Calculated properties

formula  symmetry  theory  result
LaPtSbO6  P312  r²SCAN  no 2.196; n (E ∥ c) 1.984
SrNiTeO6  P312  r²SCAN  no 2.342; n (E ∥ c) 1.810
ZnIn2Te4  I-4  r2SCAN and r2SCAN+rVV10  no 2.966; n (E ∥ c) 2.934
YInO3  P6_3cm  r²SCAN  no 2.004; n (E ∥ c) 2.033
Zn4Se3S  R3m  r²SCAN  no 2.484; n (E ∥ c) 2.480
MgHg2CdS4  I-42m  r²SCAN  no 2.513; n (E ∥ c) 2.464
Tl2ZnI4  P2_1  r2SCAN and r2SCAN+rVV10  refractive index nb (E ∥ b) 2.200; refractive index with the optical electric field at polar angle 81° from the z-axis and azimuthal angle 0° from the x-axis 2.224; refractive index with the optical electric field at polar angle 9° from the z-axis and azimuthal angle 180° from the x-axis 2.255
Rb2Ca2Si3O9  Pc  r²SCAN  refractive index nb (E ∥ b) 1.573; refractive index with the optical electric field at polar angle 22° from the z-axis and azimuthal angle 0° from the x-axis 1.580; refractive index with the optical electric field at polar angle 68° from the z-axis and azimuthal angle 180° from the x-axis 1.584